Simulation summary

## orthorhombic IrRh (100) (space group Pmmn), 12.1 Å thick film
MS0 results
WF: 4.69 eV

## KNbO3 (space group P4mm), Ge substituting for Nb, 1 in 8
PBEsol results
remark: doubtful
total magnetic moment per cell: 0.119 μB
maximum atom-resolved spin moment: 0.021 μB

## cubic gold (space group Im-3m), point defect Nb_Au, sublattice concentration 1/32
r2SCAN results
density of states N(E) averaged over approximately EF ± 0.4 eV: 0.341 states/eV per atom

## orthorhombic Sr4Ag (110) (space group Fdd2), 10.4 Å thick film
r2SCAN results
surface energy: 0.42 J/m^2

## tetragonal FePd8 (space group I4/mmm), neutral point defect O_i, 27 atoms per supercell
r2SCAN results
density of states N(E) averaged over approximately EF ± 0.4 eV: 0.870 states/eV per atom
spin polarization near the Fermi level: -29.64 %
maximum atom-resolved spin moment: 3.533 μB

## orthorhombic MgNi2O5 (space group C222_1), neutral point defect V_O (next to 2 Mg and 2 Ni), 32 atoms per supercell
r2SCAN results
total magnetic moment per cell: 0.001 μB
maximum atom-resolved spin moment: 1.623 μB

## orthorhombic Sn2OFBr (110) (space group Cmme), 7.7 Å thick film
LDA results
valence band maximum below the vacuum level: 5.24 eV

## monoclinic CsGaSe2 (space group C2), neutral point defect V_Cs, 32 atoms per supercell
r2SCAN results
total magnetic moment per cell: 1 μB
maximum atom-resolved spin moment: 0.093 μB

## monoclinic Al3BNP3 (010) (space group Cm), 5.2 Å thick film
HSE12 results
electron affinity: 4.71 eV

## Fe5Pt5Pd2 (space group C2/m), (100) surface, 12.1 Å film
MS1 results
remark: doubtful: it includes the strain energy of another functional's geometry
surface energy: 2.24 J/m^2

## LaAu2GaSi (space group P4/nmm)
PBEsol results
density of states N(E) averaged over approximately EF ± 0.2 eV: 0.352 states/eV per atom
Voigt–Reuss–Hill shear modulus: 46.37 GPa
Young's modulus (Voigt–Reuss–Hill average): 122.3 GPa
single-crystal elastic constant C11: 180.9 GPa
single-crystal elastic constant C12: 60.62 GPa
single-crystal elastic constant C13: 97.82 GPa

## monoclinic SrLa2Ag2Al7 (space group C2/m), point defect In_Ag, sublattice concentration 1/6
PBEsol results
density of states N(E) averaged over approximately EF ± 0.4 eV: 0.403 states/eV per atom